Calculated properties

CuTi3C [Cmcm]
functional: r²SCAN
resistivity times mean free path along worst axis: 27.9 ×10⁻¹⁶ Ω m²

C3H7MnNO7 [P212121]
functional: r2SCAN+U+rVV10
mean Bader basin volume (N): 12.2 Å³
mean Bader basin volume (H): 4.1 Å³
mean Bader basin volume (Mn): 10.1 Å³
mean Bader basin volume (C): 6.4 Å³
mean Bader basin volume (O): 16.5 Å³

Ni5Co3 [Cmmm]
functional: r²SCAN
formation energy: 0.00 eV/atom

ThRb2TeO6 [Fm-3m]
functional: r²SCAN
electron density of states mass: 1.3 m_e
effective density of conduction states at 300 K: 3.9e+19 per cm³
distance to the next conduction band: 1.79 eV
hole mass: 2.5 m_e
hole density of states mass: 9.7 m_e
effective density of valence states at 300 K: 7.6e+20 per cm³

attakolite (CaMnAl4SiO20P3H5)
functional: r2SCAN+U
elastic constant (C11): 202 GPa
elastic constant (C12): 57.2 GPa
elastic constant (C13): 78.6 GPa
elastic constant (C22): 204 GPa
elastic constant (C23): 59.9 GPa
elastic constant (C33): 200 GPa

ZnPt6Ba2B [R-3m]
functional: r²SCAN
reflectance (450 nm): 50 %
reflectance (550 nm): 51 %
reflectance (633 nm): 53 %
reflectance (650 nm): 52 %

Zr2BBi [P63/mmc]
functional: r²SCAN
plasma frequency: 4.46 eV
rms Fermi velocity: 5.38 ×10⁵ m/s
resistivity times mean free path: 14.6 ×10⁻¹⁶ Ω m²
lowest plasma frequency: 3.79 eV
highest plasma frequency: 4.76 eV
resistivity times mean free path along best axis: 13.7 ×10⁻¹⁶ Ω m²

TlIrH2Cl8 [P-1]
functional: HSE06
theoretical least direct gap: 2.12 eV
theoretical band gap with spin-orbit coupling: 1.98 eV
theoretical least direct gap with spin-orbit coupling: 2.05 eV